| Compound | Symmetry | System | Theory | Remark | Result |
|---|---|---|---|---|---|
| Zn7AlGe7SbAs16 | P-4 | no spin | HSE06 hybrid DFT | - | atomic volume 23.5 Å³ per atom |
| Li2GdAlO4 | I-42m, no. 121 | - | HSE06 hybrid DFT | the magnetic order is undecided | magnetization M 0.00 Bohr magnetons per atom |
| B3AsP2 | Cmc21, no. 36 | - | HSE06+D3 | - | formation enthalpy -0.39 eV atom⁻¹ |
| PbHg10Ge4Te20 | I-4, no. 82 | - | r2SCAN meta-GGA | - | formation enthalpy -0.14 eV atom⁻¹ |
| Nd2Ni2In | Immm | - | r2SCAN meta-GGA | - | modulus of rigidity 27 GPa; Young's modulus of elasticity 72 GPa |
| Si5O4N4 | Pca21, no. 29 | - | r2SCAN meta-GGA | - | calculated band gap E_g 5.52 eV |
| Na4Ga3Ge3O12(OH) | R3c, no. 161 | - | r2SCAN meta-GGA | - | magnetization M 0.00 Bohr magnetons per atom |
| TlBa2SbO6 | Fm-3m, no. 225 | - | r2SCAN meta-GGA | - | formation enthalpy -2.11 eV atom⁻¹ |
| YNi3B2 | P6/mmm, no. 191 | - | r2SCAN meta-GGA | - | formation enthalpy -0.46 eV atom⁻¹ |
| AlPoAt | Pnma | Be on Al's site | r2SCAN+rVV10, against HSE06's band edges | - | defect acceptor level above the valence band edge 0.49 eV; deepest defect transition level, from the nearer of the VBM and CBM 0.49 eV; classical capture barrier 1.77 eV |
| Mn2O2(TeO3) | P-1, no. 2 | - | r2SCAN+U+rVV10 | - | formation enthalpy -1.65 eV atom⁻¹ |
| WPt | Pmma, no. 51 | - | OFR2 | - | atomic volume 15.1 Å³ per atom |